{"compound": "Cu(001) on Li2CO3(001) (zabuyelite structure)", "method": "r²SCAN+rVV10 with HSE06 band edges", "n-type barrier height [eV]": 3.62}
{"compound": "interface of K0.5Na0.5TaO3 with YAl0.5Sc0.5O3, coherently strained to (001)-oriented SrTiO3", "method": "a dielectric-dependent hybrid + SOC", "valence band step from YAl0.5Sc0.5O3 to K0.5Na0.5TaO3 [eV]": -0.085, "calculated band gap E_g of K0.5Na0.5TaO3 [eV]": 4.009, "calculated band gap E_g of YAl0.5Sc0.5O3 [eV]": 6.756}
{"compound": "crystalline MgMo deposited on a-Al2O3", "method": "r2SCAN", "remark": "a learned potential made the glass; this method failed its lab check", "eWF [eV]": 3.527}
{"compound": "interface of Al0.875Ga0.125P with In0.5625Ga0.4375P, coherently strained to (001)-oriented GaAs", "method": "HSE06 + SOC", "conduction band step from Al0.875Ga0.125P to In0.5625Ga0.4375P [eV]": 0.341, "valence band step from In0.5625Ga0.4375P to Al0.875Ga0.125P [eV]": -0.366, "calculated band gap E_g of Al0.875Ga0.125P [eV]": 1.860, "calculated band gap E_g of In0.5625Ga0.4375P [eV]": 1.835}
{"compound": "Nb3Se4–AlGaAs2(110) interface", "method": "r2SCAN", "interfacial energy γ [J m-2]": 0.81}
{"compound": "Re deposited on a-HfSiO4", "method": "r²SCAN with HSE06 band edges", "remark": "a learned potential made the glass; doubtful", "p-type barrier height [eV]": 4.341}
{"compound": "interface between Ir(111) and Al2O3(01−12) (corundum structure)", "method": "r²SCAN+rVV10 with HSE06 band edges", "n-type barrier height [eV]": 4.56}
{"compound": "P-3m1 PtSe2(0001) on Fm-3m Li2O(111)", "method": "r²SCAN+rVV10", "remark": "this method failed a lab check: work of separation", "W_sep [J m-2]": 0.35}
{"compound": "Pt(110)/β-Ga2O3(100) contact with an interfacial H interstitial", "system": "0.94×10¹⁴ atoms/cm²", "method": "r2SCAN", "remark": "an idealized interface; this method failed its lab check on Si and Ge", "ΔΦ_Bn (doped − undoped) [eV]": -0.20}
{"compound": "Ba0.5Sr0.5Zr0.75Sn0.25O3/LaInO3 on PrScO3(001)", "method": "a dielectric-dependent hybrid + SOC", "remark": "this method failed a lab check: barrier for electrons", "conduction band step from Ba0.5Sr0.5Zr0.75Sn0.25O3 to LaInO3 [eV]": -0.448}
{"compound": "Sb substituting for Si at the MoSi2(001)/Si(110) interface", "system": "1.59×10¹⁴ atoms/cm²", "method": "r2SCAN", "remark": "an idealized interface; this method failed its lab check", "n-type SBH [eV]": 0.37, "hole barrier height [eV]": 0.41}
{"compound": "CaAl2–Si(110) interface", "method": "r²SCAN with HSE06 band edges", "remark": "this method failed its lab check", "n-type barrier height [eV]": 0.42, "p-type barrier height [eV]": 0.70}